Calculated properties

[DFT (r2SCAN)] BaSrHgSn (space group F-43m), neutral Ba-on-Hg antisite, 32-atom cell (remark: doubtful: the moment doesn't fit the electron count, so bands are partly filled on this k-mesh): net spin moment of the cell = 0.554 μB, largest spin moment on one atom = 0.063 μB
[DFT-PBEsol] Sr3HfFe2O9 (space group P-3m1), neutral Fe vacancy, 45-atom cell: density of states within about 0.4 eV of the Fermi level = 0.189 states/eV per atom, spin polarisation near the Fermi level = -56.68 %, net spin moment of the cell = 14 μB, largest spin moment on one atom = 2.068 μB